Within DFT-r2SCAN, Si on Ga's site next to interstitial N in wurtzite GaN (P63mc) (in its lowest form at each charge) (remark: not checked against measurements) is found to have a relaxation volume (charge +1, Fermi level at the valence band top) of 7.5 Å³, a relaxation volume (charge +1, Fermi level at the conduction band bottom) of 13.2 Å³, a slope of the formation energy with tensile biaxial strain in the (001) plane (charge +1, Fermi level at the valence band top) of -124 meV/%, a slope of the formation energy with tensile strain under uniaxial stress along [100] (charge +1, Fermi level at the valence band top, minimum over orientations) of -67 meV/% and a slope of the formation energy with tensile strain under uniaxial stress along [100] (charge +1, Fermi level at the valence band top, maximum over orientations) of 9 meV/%.
a 6-atom Fe cluster on TiN(111), with a full layer of O in the places of the next N (lowest flat-lying form) was studied in r²SCAN+rVV10 (remark: an idealized termination), where its shortest Fe-Fe distance within the cluster equals 2.34 Å, its shortest distance to a surface O atom equals 1.92 Å, its net Bader charge on the cluster equals 2.44 e, its net Hirshfeld spin moment on the cluster equals 20.4 μB and its adhesion energy against the free cluster frozen in this shape (positive if bound) equals 7.62 eV.
gaseous Ti(NEtMe)4 (name: tetrakis(ethylmethylamido)titanium) was studied in binary-encounter-Bethe (BEB) theory on G0W0 levels//ωB97X-D3(BJ) (remark: not checked against measurements), where its total electron-impact ionization cross section at 50 eV equals 49.6 Å², its total electron-impact ionization cross section at 70 eV equals 52.2 Å², its total electron-impact ionization cross section at 100 eV equals 50.6 Å², its total electron-impact ionization cross section at 200 eV equals 39.9 Å², its total electron-impact ionization cross section at 500 eV equals 23.3 Å² and its total electron-impact ionization cross section at 1000 eV equals 14.1 Å².
Within B2GP-PLYP-D3(BJ)//ωB97X-D3(BJ), the gas-phase dissociative electron attachment e⁻ + SeMe(OtBu) → Se(OtBu) + CH3⁻ (remark: not checked against measurements) is found to have a thermochemical threshold energy at 0 K of 2.47 eV.
A complex of a substitutional Zn impurity at the Al site and a substitutional Mg impurity at the Al site (Zn$_{Al}$–Mg$_{Al}$) in α-Al$_2$O$_3$ (R$\bar{3}$c) (charge -1, spin 1/2, about C1 symmetry, nucleus: O with 3 Al at 1.82 to 1.96 Å and 1 Mg at 2.09 Å, 2.73 Å from the atom with the most spin) was studied in PBEsol on HSE06 geometries (remark: HSE06, which gave the structure, may spread the hole too far; the sign means little, as η is near 1), where its quadrupole coupling eQVzz/h of ¹⁷O equals -1.53 MHz.
A complex of a substitutional Zr impurity at the Hf site and a substitutional C impurity at the O site (Zr$_{Hf}$–C$_{O}$) in m-HfO$_2$ (charge +3, spin 1/2, on the O site with 3 Hf at a mean 2.08 Å, about C1 symmetry, nucleus: O with 1 C at 1.40 Å and 3 Hf at 2.19 to 2.60 Å, 1.4 Å from the atom with the most spin) was studied in r²SCAN on HSE06 geometries (remark: in a test radical the isotropic part was over 25% off the all-electron value), where its isotropic ¹⁷O hyperfine coupling a equals -19.5 MHz and its axial ¹⁷O hyperfine coupling b (A∥ = a + 2b) equals -14.7 MHz.
An O atom (bonded to 1 In, 2 Ga and 1 Zn; 3.01 Å from the defect) at an O vacancy holding one H (charge -1; as H on metal; the missing O was bonded to 1 In and 2 Ga; nearest metals Ga at 1.9 Å, Ga at 1.9 Å, Zn at 3.0 Å, Ga at 3.1 Å and Ga at 3.2 Å) in amorphous indium gallium zinc oxide with an atomic ratio of In:Ga:Zn = 1:2:1 was studied in LAK on r²SCAN geometries (remark: such values missed their lab check; a learned potential made the glass; it may ionize in a larger cell; metals trap two of the electrons, and in HSE06 such forms are almost never as stable as charge +1; includes a lasting rearrangement of the glass), where its quadrupole coupling C_Q of ¹⁷O equals -2.33 MHz.
Within DFT-r2SCAN, a complex of an O vacancy defect and a substitutional C impurity at the O site (Vac$_{O}$–C$_{O}$) in β-Ga$_2$O$_3$ (3-fold Ga-coordinated O site (mean distance 1.91 Å) and 4-fold Ga-coordinated O site (mean distance 2.01 Å), total magnetic moment 1 μB for q = +1 and 0 μB for q = 0, metastable configuration for q = 0) (remark: one charge is never the lowest (negative U); a lower electronic state was found; such barriers missed their lab check, and real ones can be far lower) is found to have a classical capture barrier from the configuration-coordinate curves (electron capture at charge +1) of 0.24 eV and a Marcus capture barrier (electron capture at charge +1) of 0.24 eV.
the aqueous reaction in which H$_2$O$_2$ combined with HCl oxidizes the silicon–silicon bond of SiHF$_2$-SiH$_3$ (a molecular model of silicon) (explicit solvation +3 H2O, 1 M etchant, components pre-bound, alternative to the lowest path located, one-step oxidation) was studied in LC-ωPBE-D3(BJ)/SMD//B3LYP-D4 (remark: this method missed its lab check), where its Gibbs energy barrier at 25 °C (largest rise from the reactants or any minimum reached first) equals 97.1 kJ/mol.
Within r²SCAN ΔSCF on r²SCAN+rVV10 geometries, a C atom (in C3CoNO4; bonded to O and Co, and to Ir of the surface) of reacted Co(CO)3(NO) (split into C2CoNO3 (on Ir) and CO (on Ir and O)) on Ir(111) surface with a 1/4 ML (2×2) oxygen overlayer in fcc hollow sites (adsorbed at a surface density of 0.98 × 10¹⁴ per cm²) (remark: not checked against measurements; other products may be lower) is found to have a core-level C 1s binding-energy shift (relative to C bonded to O and Co in gaseous Co(CO)3(NO), after adding the adsorbate-free surface's work function) of -2.54 eV, an initial-state part of the C 1s shift (relative to C bonded to O and Co in gaseous Co(CO)3(NO), after adding the adsorbate-free surface's work function) of 0.47 eV and a final-state (screening) part of the C 1s shift (relative to C bonded to O and Co in gaseous Co(CO)3(NO), after adding the adsorbate-free surface's work function) of -3.01 eV.
Within r²SCAN+rVV10//rev-vdW-DF2, the reaction HCOOH* → CHOH* + O* on Ru(10-15) precovered with 1.2 dmbd per nm² (1.69 nm² cell, dmbd: 2,3-dimethylbutadiene) (remark: not checked against measurements; an adsorbed state may be short-lived) is found to have a reaction energy (each species adsorbed separately) of -0.77 eV.
Within r²SCAN on HSE06 geometries, a complex of a substitutional Li impurity at the Zn site and a substitutional Ag impurity at the Zn site (Li$_{Zn}$–Ag$_{Zn}$) in wurtzite ZnO (charge -1, spin 1/2, about Cs symmetry, nucleus: O with 1 Li at 1.92 Å and 3 Zn at 1.93 Å, 4.6 Å from the atom with the most spin) is found to have a quadrupole coupling eQVzz/h of ¹⁷O of 3.11 MHz and a net spin on the atom (in its Voronoi cell) of 0.012 electrons.
Within optB88-vdW//rev-vdW-DF2, the reaction SiH* → H* + Si* on Rh(100) (remark: the same calculation in rev-vdW-DF2 missed its lab check; the saddle is mainly another motion than the bond's breaking) is found to have an activation barrier from the adsorbed reactant of 0.57 eV.
Within transition-state theory on ωB97M-V//r²SCAN+rVV10, the reaction H2S → SH* + H* (dissociative adsorption) on bare InP(110) (1.47 nm² cell) (remark: r2SCAN+rVV10 missed its lab check on barriers) is found to have a log10 of the rate constant of crossing the barrier in s⁻¹ (from the adsorbed state, 300 °C) of 4.1 and a log10 of the rate constant of crossing the barrier in s⁻¹ (from the adsorbed state, 400 °C) of 5.5.
Within rev-vdW-DF2, SiCHCH$_2$ adsorbed on the Al/Cu-terminated (101) surface of θ-CuAl$_2$ (remark: this method missed its lab check) is found to have a formation energy (against CH4(g), SiH4(g) and H2(g)) of 2.14 eV.
the surface reaction SiH$_3$Cl_ad → SiH$_3$_ad + Cl_ad on Si-terminated TaSi$_2$(10$\bar{1}$2) in the presence of 7.9 coadsorbed Br per nm² (simulation cell of 1.53 nm² in the surface plane) was studied in harmonic transition-state theory on RPBE//rev-vdW-DF2 (remark: the surface itself rearranges; an adsorbed state may be short-lived; the layer has a lower arrangement that the search missed; the layer rearranges into a higher form than its reference, and a lower one may exist; may include a further rebuilding of the surface; the reactant is unbound in this method, so this means little), where its log10 of the forward rate constant in s⁻¹ (200 °C) equals -19.5, its log10 of the forward rate constant in s⁻¹ (300 °C) equals -14.4 and its log10 of the forward rate constant in s⁻¹ (400 °C) equals -10.9.